Computed values

Sc2S3 (space group R-3) | DFT-r2SCAN | phonon cutoff frequency 407 cm^-1 | highest longitudinal-optic mode frequency at the Brillouin zone centre 407 cm^-1 | average phonon frequency 226 cm^-1 | Debye temp. (from avg. phonon frequency) 434 K | largest phonon DOS gap 0 cm^-1 | ZPE 42.1 meV/atom
Nb₃Si (niobium silicide) (space group I4̄) | DFT-r2SCAN | phonon cutoff frequency 403 cm^-1 | average phonon frequency 210 cm^-1 | Debye temp. (from avg. phonon frequency) 403 K | largest phonon DOS gap 89 cm^-1 | ZPE 39.1 meV/atom | c_v at 298 K 0.294 J/g·K; vs experiment: Nb3Si (A15, Pm-3n): Debye temperature 310 K
AlPSe₃S (space group P1) | r²SCAN+rVV10 | phonon cutoff frequency 537 cm^-1 | highest longitudinal-optic mode frequency at the Brillouin zone centre 529 cm^-1 | average phonon frequency 227 cm^-1 | Debye temp. (from avg. phonon frequency) 436 K | largest phonon DOS gap 35 cm^-1 | ZPE 42.2 meV/atom
CsPO2S (space group P-1) | r²SCAN+rVV10 | phonon cutoff frequency 1239 cm^-1 | highest longitudinal-optic mode frequency at the Brillouin zone centre 1239 cm^-1 | average phonon frequency 369 cm^-1 | Debye temp. (from avg. phonon frequency) 707 K | largest phonon DOS gap 243 cm^-1 | ZPE 68.5 meV/atom